DFT results

dissociative electron ionisation of an isolated SnF<sub>3</sub> molecule giving neutral SnF<sub>2</sub>, F⁺ and 2 outgoing electrons by ωB97M-V//ωB97X-D3(BJ) (remark: not checked against measurements) → thermochemical reaction threshold ΔE(0 K) 20.00 eV
SiHOC(CH<sub>3</sub>)(CHC(CH<sub>3</sub>)(O))_ad → acac_ad + SiH_ad on RuSi(110) (CsCl prototype, Ru/Si termination), acac: acetylacetonate by rev-vdW-DF2 (remark: close to its periodic image, so may depend on the cell's size) → O-Si bond length in the transition state (breaking bond) 2.35 Å, TS imaginary mode frequency with a frozen slab (absolute value) 135 cm-1, net Bader charge on the adsorbate in the activated complex -1.14 e, zero-point vibrational energy correction to the forward reaction barrier -0.03 eV
zinc-blende GaAs (space group F-43m), C on As's site next to interstitial H, charge 0, C3v symmetry, local vibrational mode: the 4th highest of 4 by r²SCAN → fraction of the mode's kinetic energy localized on the defect's C atom 0.84, fraction of the mode's kinetic energy localized on the defect's H atom 0.07, mode KE fraction on one Ga at 2.04 Å from defect C (max. of 3 values) 0.03, kinetic energy fraction of the mode localized on the 2nd largest contributor of the 3 Ga neighbors at 2.04 Å from the defect C 0.03, fraction of the mode's kinetic energy on a Ga atom 2.04 Å from the defect's C atom (3rd largest fraction among 3 such atoms) 0.03, vibration angle of the defect's C atom from a ⟨111⟩ direction 0 °
CuCl + NH<sub>3</sub> → CuH(NH<sub>2</sub>)Cl (gas phase, oxidative addition) by transition-state theory with Eckart tunneling on PW6B95-D3(BJ)//ωB97X-D3(BJ) (remark: the same calculation in ωB97M-V missed its lab check on rates; needs a change of spin, so may be far slower; may be far slower at low pressure; the pair may be trapped as a complex; a path in another spin may be far faster) → decadic logarithm of the infinite-pressure rate coefficient in cm³ s⁻¹ molecule⁻¹ for the triplet route at 100 °C -47.9, decadic logarithm of the infinite-pressure rate coefficient in cm³ s⁻¹ molecule⁻¹ for the triplet route at 200 °C -40.4, decadic logarithm of the infinite-pressure rate coefficient in cm³ s⁻¹ molecule⁻¹ for the triplet route at 300 °C -35.4, decadic logarithm of the infinite-pressure rate coefficient in cm³ s⁻¹ molecule⁻¹ for the triplet route at 400 °C -31.8
free-standing (110) slab of monoclinic (P21/c) HfO<sub>2</sub> with 8 cation layers, HF adsorbed on both faces, 1 per 38 Å² on each by r2SCAN+rVV10 (remark: not checked against measurements) → effective CN in cation plane 1, numbered from the surface inward and averaged over both faces 5.8, effective CN in cation plane 2, numbered from the surface inward and averaged over both faces 6.8, effective CN in cation plane 3, numbered from the surface inward and averaged over both faces 6.7, effective CN in cation plane 4, numbered from the surface inward and averaged over both faces 6.8
amorphous SiO<sub>2</sub> surface model (OH coverage = 4.1 nm⁻²), band of the Si-O stretch of OH bonded to Si (mixed with the motion of the slab's own bonds; the higher in wavenumber of 2 such; one mode per cell) at the reacting site before the step O-H* + Si(nPr)Cl3 → O-Si(nPr)Cl2* + HCl, 1.5 nm² supercell by rev-vdW-DF2 (remark: not checked against measurements; one small patch, and a learned potential made the glass) → surface-normal component of the infrared intensity per cell 48 km/mol
zinc-blende SiGe, Si<sub>i</sub>, ordered phase of the alloy, minimum-energy defect configuration at each q by r²SCAN (remark: not checked against measurements) → relaxation volume in charge state 0 15.2 Å^3, biaxial strain coefficient of the defect formation energy ((001) plane, tensile positive), lowest value over all orientations, charge state 0 -134 meV/%, max. slope of formation energy vs. (001) biaxial tensile strain across orientational variants of the defect, charge 0 -88 meV/%, minimum ∂E<sub>form</sub>/∂ε over orientations, uniaxial tension along [110] with lateral relaxation, charge state 0 -119 meV/%, strain derivative of the defect formation energy for uniaxial stress along [110] (tensile strain positive), charge state 0, maximum over defect orientations -10 meV/%
Cu(iPr-amd) adsorbed on Al-terminated θ-CuAl2(001) precovered with 21.9 Cu per nm², 1.83 nm² cell, iPr-amd: N,N'-diisopropylacetamidinate by r2SCAN+rVV10//rev-vdW-DF2 (remark: the same calculation in rev-vdW-DF2 missed its lab check on clean surfaces; the surface itself rearranges; the layer rearranges into a lower form than its reference; the layer is metastable) → E<sub>ad</sub> (negative = bound) -5.24 eV, adsorption energy penalty vs. the clean surface (positive = weaker binding) -0.56 eV